Computed values

shorted capacitor of polar (Pca21) Hf0.5Zr0.5O2 (001) on Ti-ended TiN(111) and under RuAl(110), 8 cation planes thick, ordered alloy, rock-salt TiN and CsCl-type RuAl strained to fit the film, abrupt single-domain model, polarization counted from cubic fluorite, polarized toward the top interface, at the interface that the polarization points toward
functional: r²SCAN+rVV10
remark: not checked against measurements; the film reconstructed here
distance from the film's outermost cations to the electrode's first plane: 2.43 Å
buckling of the electrode's first plane: 0.45 Å
Bader charge of the nearer half of the electrode: 0.35 e/nm²
mean Bader charge of the film's outermost O: -1.38 e
greatest height of the film's O beyond its outermost cations: 0.94 Å

Ir(110)/P21/c-ZrO2(001)/Ir(110) heterostructure in short circuit, 8 cation planes thick, clamped to the polar phase's lattice, twofold axis a along the polar phase's long axis, fcc Ir strained to fit the film, abrupt single-domain model, at the narrower of its two interfaces
functional: r²SCAN+rVV10
remark: not checked against measurements
distance from the film's outermost cations to the electrode's first plane: 2.65 Å
buckling of the electrode's first plane: 0.12 Å
Bader charge of the nearer half of the electrode: -0.09 e/nm²
mean Bader charge of the film's outermost O: -1.19 e
greatest height of the film's O beyond its outermost cations: 1.00 Å

w-Al0.67Sc0.33N(0001) capacitor (Mo(110) electrodes, shorted, V = 0), 8 cation planes thick, ordered alloy with zigzag chains of the rarer cation, bcc Mo strained to fit the film, abrupt single-domain model, with Hf in place of all the outermost cations at its top interface, polarized toward the top interface, at the interface that the polarization points toward
functional: r²SCAN+rVV10
remark: not checked against measurements
distance from the film's outermost cations to the electrode's first plane: 2.59 Å
buckling of the electrode's first plane: 0.22 Å
Bader charge of the nearer half of the electrode: -4.90 e/nm²
mean Bader charge of the film's outermost N: -1.83 e
greatest height of the film's N beyond its outermost cations: -0.85 Å

MFM capacitor at V = 0 (film: Pca21 Hf0.5Zr0.5O2 (001), both electrodes: TiN (111) with Ti termination), 8 cation planes thick, ordered alloy, rock-salt TiN strained to fit the film, abrupt single-domain model, polarization counted from cubic fluorite, with Sc in place of all the outermost cations and 1/2 O removed for each outermost cation at its top interface, polarized away from the top interface, at the interface that the polarization points toward
functional: r²SCAN+rVV10
remark: not checked against measurements; the film became distorted at an interface; the film reconstructed here
distance from the film's outermost cations to the electrode's first plane: 2.65 Å
buckling of the electrode's first plane: 0.17 Å
Bader charge of the nearer half of the electrode: 5.91 e/nm²
mean Bader charge of the film's outermost O: -1.41 e
greatest height of the film's O beyond its outermost cations: 1.56 Å

short-circuited capacitor of tetragonal P4mm KNbO3(001) with TiN(001) electrodes, 17 cation planes thick, ending in KO, rock-salt TiN strained to fit the film, started as one domain, polarity named as it started, at the interface that the polarization points toward
functional: r²SCAN+rVV10
remark: not checked against measurements; the electrode is strained by up to 6.0%; the film split into two opposed domains, so its polarization and field are only means
distance from the film's outermost cations to the electrode's first plane: 2.67 Å
buckling of the electrode's first plane: 0.88 Å
Bader charge of the nearer half of the electrode: 3.03 e/nm²
mean Bader charge of the film's outermost O: -1.21 e
greatest height of the film's O beyond its outermost cations: 0.38 Å

short-circuited Re(0001)/wurtzite Ga0.67Sc0.33N(0001)/Re(0001) capacitor, 8 cation planes thick, ordered alloy with zigzag chains of the rarer cation, hcp Re strained to fit the film, single domain, at the interface that the polarization points toward
functional: r²SCAN+rVV10
remark: not checked against measurements; an interface reacted
distance from the film's outermost cations to the electrode's first plane: 2.45 Å
buckling of the electrode's first plane: 0.20 Å
Bader charge of the nearer half of the electrode: -1.73 e/nm²
mean Bader charge of the film's outermost N: -1.64 e
greatest height of the film's N beyond its outermost cations: -0.61 Å

shorted parallel-plate capacitor made of (0001)-oriented WZ Al0.67Sc0.33N and (111)-oriented, titanium-terminated TiN electrodes, 8 cation planes thick, ordered alloy with zigzag chains of the rarer cation, rock-salt TiN strained to fit the film, abrupt single-domain model, with Hf in place of all the outermost cations at its top interface, polarized away from the top interface, at the interface that the polarization points toward
functional: r²SCAN+rVV10
remark: not checked against measurements; the electrode is strained by up to 5.6%
distance from the film's outermost cations to the electrode's first plane: 2.61 Å
buckling of the electrode's first plane: 0.21 Å
Bader charge of the nearer half of the electrode: -0.09 e/nm²
mean Bader charge of the film's outermost N: -2.23 e
greatest height of the film's N beyond its outermost cations: -0.51 Å

short-circuited Ir(111)/Hf0.5Zr0.5O2(111)/Ir(111) capacitor with the film in the ferroelectric Pca2_1 phase, 6 cation planes thick, ordered alloy, fcc Ir strained to fit the film, abrupt single-domain model, polarization counted from cubic fluorite, with 1 O added for each outermost cation at its top interface, polarized toward the top interface, at the interface that the polarization points toward
functional: r²SCAN+rVV10
remark: not checked against measurements
distance from the film's outermost cations to the electrode's first plane: 3.34 Å
buckling of the electrode's first plane: 0.17 Å
Bader charge of the nearer half of the electrode: 5.34 e/nm²
mean Bader charge of the film's outermost O: -1.06 e
greatest height of the film's O beyond its outermost cations: 1.59 Å